Simulation summary

At the DFT (r2SCAN) level, MgNi5P2 (space group Immm, orthorhombic) (remark: metallic, and in good metals electrons carry most of the heat) shows a bulk over shear modulus of 2.40, a longitudinal sound speed of 6.27 km/s, a transverse sound speed of 3.24 km/s, a mean sound speed of 3.63 km/s, a Debye temperature of 471 K and a minimum lattice thermal conductivity of 1.3 W/(m K). At the DFT (r2SCAN) level, BaMg2Ga6 (space group Immm, orthorhombic) (remark: metallic, and in good metals electrons carry most of the heat) shows a bulk over shear modulus of 1.59, a longitudinal sound speed of 4.17 km/s, a transverse sound speed of 2.44 km/s, a mean sound speed of 2.70 km/s, a Debye temperature of 287 K and a minimum lattice thermal conductivity of 0.64 W/(m K).